Calculated properties

Calculations on Th4RhSn4 intermetallic (P-43m, #215) with DFT (r2SCAN) yield an elastic shear modulus of 26 GPa and a modulus of elasticity of 71 GPa.
With DFT (r2SCAN), we obtain for La6AgBi5 intermetallic (C2/m, #12) an elastic shear modulus of 23 GPa and a modulus of elasticity of 59 GPa.